First-principles data

Compound & Case & Theory & Remark & d$_{33}$ [pm/V] & d$_{31}$ [pm/V] & d$_{32}$ [pm/V] & d$_{15}$ [pm/V] & d$_{24}$ [pm/V] & Effective thin-film piezoelectric constant d33,f, clamped in plane, along c [pm/V] \\
\hline
Pca2₁ Hf$_{0.25}$Zr$_{0.75}$O$_2$ with 6.25% Ge on the cation sites & no applied stress, random alloy modelled by one Zr$_{23}$Hf$_7$Ge$_2$O$_{64}$ SQS, single-domain, axis convention: 1 the longest axis, 3 parallel to P on the fluorite-referenced branch & r2SCAN+rVV10 & not checked against measurements & -2.5 & -5.8 & -2.5 & -6.2 & 12.0 & -4.76 \\